## SiO2(101) (α-cristobalite, 4.9 single silanols/nm²), band of the Si-O stretch of OH bonded to Si (mixed with the bend of CH bonded to two C and Hf; the lower in wavenumber of 2 such; 2 modes per cell) at the reacting site after the step O-H* + HfCp(NMe2)3 → O-Hf(C5H5)(NMe2)2* + HNMe2, 1.6 nm² cell
DFT-PBEsol results
remark: not checked against measurements; the product may have lower forms; rough, from few k-points
infrared intensity (per cell, summed over both in-plane directions): 160 km/mol

## slab model of the orthorhombic Pca21 ZrO2 (010) surface (free-standing, 6 cation layers), polar axis c, with 2 HF taken up on each face per 27 Å² cell
r²SCAN+rVV10 results
remark: not checked against measurements
change from the bulk in the spacing between cation layers 1 and 2 (counted from the surface, mean of both faces): -1.5 %
change from the bulk in the spacing between cation layers 2 and 3 (counted from the surface, mean of both faces): 0.1 %
change from the bulk in the spacing between cation layers 3 and 4 (counted from the surface, mean of both faces): -0.4 %

## In-Zn-O in the amorphous phase (In:Zn at. ratio 1:2), Zn atom (bonded to 4 O; 3.40 Å from the defect) at interstitial H (charge -1; as H on metal; nearest metals In at 1.9 Å, Zn at 2.0 Å, In at 2.2 Å, In at 3.2 Å and In at 3.2 Å)
LAK on r²SCAN geometries results
remark: such values missed their lab check; a learned potential made the glass; usually not the lowest form at this charge
quadrupole coupling C_Q of ⁶⁷Zn: 5.0 MHz

## Ga-Zn-O in the amorphous phase (Ga:Zn at. ratio 1:1), O atom (bonded to 4 Zn at 1.92 to 2.03 Å), defect-free, quenched sample 3
HSE06 on r²SCAN geometries results
remark: such values missed their lab check; a learned potential made the glass
quadrupole coupling C_Q of ¹⁷O: -2.82 MHz